Simulation summary

[LAK on r2SCAN geometries] amorphous InGaZnO4, O atom (neighbours Ga at 1.86 Å (which has 5 O), Ga at 2.01 Å (5 O), In at 2.11 Å (5 O); H at 2.21 Å; 2.21 Å from the defect) at an O vacancy with one H 2.6 Å away (charge -1; as H on metal; the missing O was bonded to 1 In, 1 Ga and 1 Zn; the metals nearest to the vacant site are In at 1.5 Å, Ga at 1.6 Å, Ga at 2.6 Å, Ga at 3.5 Å and Ga at 3.6 Å) (remark: such values missed their lab check; a learned potential made the glass; the structure isn't a minimum in HSE06; metals trap two of the electrons, and in HSE06 such forms are almost never as stable as charge +1; the sign means little, as η is near 1): ¹⁷O quadrupole coupling constant (C_Q) = -2.73 MHz, asymmetry parameter η of the electric field gradient tensor = 0.94
[r2SCAN meta-GGA] In-Ga-O in the amorphous phase (In:Ga at. ratio 2:1), O atom (bonded to 2 In and 2 Ga; 2.70 Å from the defect) at interstitial H (charge -1; as H on metal; nearest metals Ga at 1.7 Å, In at 2.2 Å, In at 2.8 Å, Ga at 2.9 Å and Ga at 3.1 Å) (remark: such values missed their lab check; a learned potential made the glass; the structure isn't a minimum in HSE06; usually not the lowest form at this charge; the sign means little, as η is near 1): ¹⁷O quadrupole coupling constant (C_Q) = 2.91 MHz, asymmetry parameter η of the electric field gradient tensor = 0.96
[LAK on r2SCAN geometries] amorphous indium gallium zinc oxide with an atomic ratio of In:Ga:Zn = 3:2:1, O atom (bonded to 2 In and 2 Ga; 2.40 Å from the defect) at an O vacancy (charge 0; the missing O was bonded to 1 In, 2 Ga and 1 Zn; nearest metals Ga at 1.8 Å, In at 1.8 Å, Zn at 2.5 Å, Ga at 2.5 Å and Ga at 3.5 Å) (remark: such values missed their lab check; a learned potential made the glass): ¹⁷O quadrupole coupling constant (C_Q) = -3.32 MHz
[LAK on r2SCAN geometries] In-Zn-O in the amorphous phase (In:Zn at. ratio 1:2), O atom (bonded to 4 In; 3.76 Å from the defect) at an O vacancy holding two H (charge +2; as one H on metal and a hydroxyl; the missing O was bonded to 1 In and 3 Zn; nearest metals Zn at 1.7 Å, In at 1.9 Å, Zn at 2.2 Å, Zn at 2.7 Å and In at 3.3 Å) (remark: such values missed their lab check; a learned potential made the glass): ¹⁷O quadrupole coupling constant (C_Q) = 1.76 MHz
[r2SCAN with semicore states] In-Zn-O in the amorphous phase (In:Zn at. ratio 1:1), O atom (bonded to 4 In at 2.12 to 2.45 Å), no defects, quench #5 (remark: such values missed their lab check; a learned potential made the glass): ¹⁷O quadrupole coupling constant (C_Q) = -1.54 MHz
[HSE06 on r2SCAN geometries] amorphous In-Ga oxide (In:Ga = 1:5), O atom (bonded to 3 Ga; 3.79 Å from the defect) at interstitial H (charge +1; as a hydroxyl; nearest metals Ga at 2.4 Å, Ga at 2.5 Å, Ga at 2.6 Å, Ga at 2.8 Å and Ga at 3.1 Å) (remark: such values missed their lab check; a learned potential made the glass; includes a lasting rearrangement of the glass): ¹⁷O quadrupole coupling constant (C_Q) = 6.90 MHz
[LAK on r2SCAN geometries] Ga-Zn-O in the amorphous phase (Ga:Zn at. ratio 2:1), O atom (bonded to 1 Ga and 2 Zn at 1.81 to 2.01 Å), no defects, quench #4 (remark: such values missed their lab check; a learned potential made the glass): ¹⁷O quadrupole coupling constant (C_Q) = 5.14 MHz
[HSE06 on r2SCAN geometries] Ga-Zn-O in the amorphous phase (Ga:Zn at. ratio 1:2), O atom (bonded to 4 Zn; to 3 Zn without the defect; 3.15 Å from the defect) at an O vacancy holding one H (charge +1; as H on metal; the missing O was bonded to 2 Ga and 1 Zn; nearest metals Ga at 2.1 Å, Zn at 2.3 Å, Ga at 2.4 Å, Ga at 3.0 Å and Zn at 3.2 Å) (remark: such values missed their lab check; a learned potential made the glass; includes a lasting rearrangement of the glass): ¹⁷O quadrupole coupling constant (C_Q) = 1.73 MHz
[HSE06 on r2SCAN geometries] amorphous In-Ga oxide (In:Ga = 1:2), O atom (bonded to 1 In and 2 Ga; 3.50 Å from the defect) at interstitial H (charge +1; as a hydroxyl; nearest metals Ga at 2.4 Å, In at 2.6 Å, In at 2.7 Å, In at 2.9 Å and Ga at 3.1 Å) (remark: such values missed their lab check; a learned potential made the glass): ¹⁷O quadrupole coupling constant (C_Q) = 4.07 MHz
[r2SCAN with semicore states] Ga-Zn-O in the amorphous phase (Ga:Zn at. ratio 5:1), O atom (bonded to 2 Ga and 1 Zn at 1.84 to 2.16 Å), no defects, quench #7 (remark: such values missed their lab check; a learned potential made the glass): ¹⁷O quadrupole coupling constant (C_Q) = 5.74 MHz
[HSE06 on r2SCAN geometries] In-Zn-O in the amorphous phase (In:Zn at. ratio 2:1), O atom (bonded to 2 In and 1 Zn; to 2 In and 2 Zn without the defect; 3.46 Å from the defect) at interstitial H (charge -1; as a hydroxyl; nearest metals Zn at 2.4 Å, In at 2.5 Å, Zn at 2.6 Å, In at 2.8 Å and In at 3.1 Å) (remark: such values missed their lab check; a learned potential made the glass; metals trap two of the electrons, and in HSE06 such forms are almost never as stable as charge +1; includes a lasting rearrangement of the glass): ¹⁷O quadrupole coupling constant (C_Q) = 4.15 MHz
[LAK on r2SCAN geometries] amorphous In-Ga-Zn oxide (In:Ga:Zn = 10:1:1), O atom (bonded to 3 In and 1 Ga; 3.60 Å from the defect) at an O vacancy holding one H (charge +1; as H on metal; the missing O was bonded to 2 Ga and 1 Zn; nearest metals Ga at 1.8 Å, Zn at 1.9 Å, Ga at 2.8 Å, Ga at 3.2 Å and In at 3.5 Å) (remark: such values missed their lab check; a learned potential made the glass): ¹⁷O quadrupole coupling constant (C_Q) = -2.36 MHz
[LAK on r2SCAN geometries] amorphous In-Ga-Zn oxide (In:Ga:Zn = 2:1:3), O atom (bonded to 2 In, 1 Ga and 2 Zn at 1.89 to 2.50 Å), defect-free, quenched sample 5 (remark: such values missed their lab check; a learned potential made the glass): ¹⁷O quadrupole coupling constant (C_Q) = 0.88 MHz
[LAK on r2SCAN geometries] Ga-Zn-O in the amorphous phase (Ga:Zn at. ratio 1:1), O atom (bonded to 2 Ga and 1 Zn at 1.86 to 2.04 Å), no defects, quench #6 (remark: such values missed their lab check; a learned potential made the glass): ¹⁷O quadrupole coupling constant (C_Q) = 4.29 MHz
[r2SCAN meta-GGA] amorphous indium gallium zinc oxide with an atomic ratio of In:Ga:Zn = 2:3:1, O atom (neighbours Ga at 1.89 Å (which has 4 O), Zn at 2.02 Å (4 O), Zn at 2.04 Å (4 O), In at 2.13 Å (5 O); 2.64 Å from the defect) at an O vacancy (charge +2; the missing O was bonded to 2 In and 2 Ga; nearest metals Ga at 2.2 Å, In at 2.4 Å, In at 2.5 Å, Ga at 3.0 Å and Ga at 3.3 Å) (remark: such values missed their lab check; a learned potential made the glass): ¹⁷O quadrupole coupling constant (C_Q) = 3.51 MHz, asymmetry parameter η of the electric field gradient tensor = 0.59
[LAK on r2SCAN geometries] amorphous In-Ga-Zn oxide (In:Ga:Zn = 1:4:1), O atom (bonded to 2 Ga and 1 Zn at 1.86 to 2.00 Å), defect-free, quenched sample 6 (remark: such values missed their lab check; a learned potential made the glass): ¹⁷O quadrupole coupling constant (C_Q) = 4.57 MHz
[LAK on r2SCAN geometries] Ga₂O₃ with an amorphous structure, O atom (bonded to 3 Ga; 3.68 Å from the defect) at interstitial H (charge +1; as a hydroxyl; nearest metals Ga at 2.3 Å, Ga at 2.4 Å, Ga at 2.4 Å, Ga at 2.5 Å and Ga at 2.9 Å) (remark: such values missed their lab check; a learned potential made the glass): ¹⁷O quadrupole coupling constant (C_Q) = 4.90 MHz
[LAK on r2SCAN geometries] amorphous indium gallium zinc oxide with an atomic ratio of In:Ga:Zn = 3:1:1, O atom (bonded to 1 In, 1 Ga and 1 Zn at 1.84 to 2.12 Å), no defects, quench #8 (remark: such values missed their lab check; a learned potential made the glass): ¹⁷O quadrupole coupling constant (C_Q) = -3.07 MHz
[LAK on r2SCAN geometries] amorphous In-Zn oxide (In:Zn = 5:1), O atom (bonded to 3 In at 2.06 to 2.17 Å), defect-free, quenched sample 5 (remark: such values missed their lab check; a learned potential made the glass): ¹⁷O quadrupole coupling constant (C_Q) = 5.01 MHz
[HSE06 on r2SCAN geometries] amorphous indium gallium zinc oxide with an atomic ratio of In:Ga:Zn = 5:1:6, O atom (bonded to 3 In and 1 Zn; 3.95 Å from the defect) at interstitial H (charge -1; as a hydroxyl; nearest metals Zn at 2.3 Å, In at 2.5 Å, Ga at 2.8 Å, In at 3.0 Å and Zn at 3.2 Å) (remark: such values missed their lab check; a learned potential made the glass; it may ionize in a larger cell; metals trap two of the electrons, and in HSE06 such forms are almost never as stable as charge +1; includes a lasting rearrangement of the glass): ¹⁷O quadrupole coupling constant (C_Q) = -1.80 MHz
[r2SCAN meta-GGA] amorphous In-Ga-Zn oxide (In:Ga:Zn = 3:1:2), O atom (bonded to 1 In, 1 Ga and 1 Zn; 3.45 Å from the defect) at an O vacancy holding one H (charge -1; as H on metal; the missing O was bonded to 1 In and 2 Zn; nearest metals Zn at 1.8 Å, Zn at 2.0 Å, In at 2.1 Å, In at 3.3 Å and Ga at 3.4 Å) (remark: such values missed their lab check; a learned potential made the glass; it may ionize in a larger cell; metals trap two of the electrons, and in HSE06 such forms are almost never as stable as charge +1): ¹⁷O quadrupole coupling constant (C_Q) = 4.41 MHz, asymmetry parameter η of the electric field gradient tensor = 0.84
[r2SCAN with semicore states] amorphous indium gallium zinc oxide with an atomic ratio of In:Ga:Zn = 1:2:1, O atom (bonded to 2 Ga and 1 Zn at 1.84 to 1.94 Å), no defects, quench #5 (remark: such values missed their lab check; a learned potential made the glass): ¹⁷O quadrupole coupling constant (C_Q) = 6.09 MHz
[LAK on r2SCAN geometries] Ga-Zn-O in the amorphous phase (Ga:Zn at. ratio 1:5), O atom (of a hydroxyl; neighbours Zn at 2.01 Å (which has 4 O), Zn at 2.01 Å (4 O), Zn at 2.04 Å (4 O); H at 0.977 Å; 0.98 Å from the defect) at interstitial H (charge +1; as a hydroxyl; nearest metals Zn at 2.4 Å, Zn at 2.5 Å, Zn at 2.6 Å, Zn at 2.6 Å and Ga at 2.8 Å) (remark: such values missed their lab check; a learned potential made the glass): ¹⁷O quadrupole coupling constant (C_Q) = -5.87 MHz, asymmetry parameter η of the electric field gradient tensor = 0.19